Simulation summary

Formula  Space group  Method  Heat of formation [eV atom⁻¹]
VAgK₂O₅  P2₁/m, no. 11  r2SCAN+rVV10  -1.79